DFT results

Crystal & Space group & Theory & Weighted surface energy of the Wulff shape [J/m2] & Fractional area of the dominant set of symmetry-equivalent faces on the Wulff polyhedron [%] & Wulff shape flatness & Elongation of the Wulff shape & Sphericity of the Wulff shape & Formation energy ΔEf for a 5 nm crystallite [eV atom⁻¹] \\
\hline
Y16HfN19 & P4mm, tetragonal & r2SCAN & 0.52 & 66 & 3.97 & 1 & 0.64 & -1.729 \\